DFT results

r²SCAN gives NiRh2Cu (I-4m2) a Cu quadrupolar coupling constant C_Q (absolute value) of 7.91 MHz and a highest Cu NQR frequency of 3.95 MHz.
r²SCAN+rVV10 predicts that As2CdCs2Mg (P-4m2) has a m_e* in the ab plane of 0.21 m_e and an electron effective mass along c of 0.85 m_e.